[DFT-r2SCAN] cubic ScGa3 (Fm-3m, #225): density = 5.795 g cm⁻³, ⟨d_NN⟩ = 2.870 Å, a = 6.629 Å, avg. NN distance at the Ga site (8 neighbors) = 2.870 Å
[BEEF-vdW] CuBiTe (Pmn21): volume per atom = 26.9 A^3/atom
[DFT-r2SCAN] cubic SnHfF6 (Fm-3m, #225): hole eff. mass (directional harmonic avg.) = 0.732 m0
[TPSS] orthorhombic Hf2N2S (Immm, #71), with the lattice vectors of Hf2N2Se: computed band gap E_g = 2.21 eV
[DFT-PBEsol] tetragonal MgHgZn2Se4 (I-42m, #121): Debye temperature from elastic wave velocities = 216.8 K
[DFT-r2SCAN] tetragonal Ba2CuTeO6 (I4/mmm, #139): ΔE_f = -2.00 eV per atom
[DFT-HSE06] rhombohedral YTlTe2 (R-3m, #166): computed band gap E_g = 1.15 eV
[DFT-HSE06] tetragonal Mg3Zn2Sn (P4/mmm, #123): D(E) averaged from about 0.2 eV below to about 0.2 eV above E_F = 0.289 states/eV per atom
[PBE0] Ga5Al2P3Sb4 (R3m), at 1.5 GPa: volume per atom = 24.6 A^3/atom
[DFT-r2SCAN] CaOsRuO6 (P312) (remark: doubtful): effective mass of electrons = 3.08 m0
[DFT-PBEsol] PbGe2Si5 (Cm), on the lattice of Sn2PbSi5 (remark: without LO-TO splitting): top zone-centre optical mode = 425 cm^-1
[DFT-r2SCAN] rhombohedral Au2InSn (R3m, #160): volume per atom = 23.1 A^3/atom